DFT results

r2SCAN+rVV10 run on TiN(100) (clean surface), reaction C6H13S* + H2 → HexSH + H* at a full inhibitor layer of hexanethiol (bound by HexSH → C6H13S* + ½ H2; 5.6 per nm²), cell footprint 1.78 nm² finished: H-S distance at the transition state (a bond that the reaction forms) = 1.35 Å, H-H distance at the transition state (a bond that the reaction breaks) = 2.28 Å, lower bound on the transition state's imaginary frequency = 317 cm-1
r2SCAN+rVV10 run on disordered RuO2 layer on Ru(0001), with 3.8 OH per nm² (a model of ruthenium's native oxide), reaction C4H9S* + H2O → BuSH + OH* at a full inhibitor layer of butanethiol (bound by BuSH + OH* → C4H9S* + H2O; 3.8 per nm²), cell footprint 1.57 nm² (remark: a structure isn't fully relaxed; one patch of a glass that a learned potential made) finished: H-S distance at the transition state (a bond that the reaction forms) = 1.42 Å, O-H distance at the transition state (a bond that the reaction breaks) = 1.60 Å, S-Ru distance at the transition state (a bond that the reaction breaks, shorter of two) = 2.41 Å, S-Ru distance at the transition state (a bond that the reaction breaks, longer of two) = 2.45 Å, lower bound on the transition state's imaginary frequency = 575 cm-1, zero-point correction to the transition-state energy (relative to the separated reactants) = -0.03 eV